{"compound": "α-cristobalite SiO2(101) with 4.9 single silanols per nm²", "system": "band of the Si-O stretch of OH bonded to Si (mixed with the bend of OH bonded to Si; motion of the slab's own bonds; the lower in wavenumber of 2 such; 7 modes per cell), 1.6 nm² cell", "method": "r2SCAN+rVV10", "average interatomic distance in the bonds that stretch [angstrom]": 1.630, "k∥ (Cartesian, interatomic, along the bond) [eV/Å²]": 26.2, "contribution of the assigned motion to the band [%]": 63}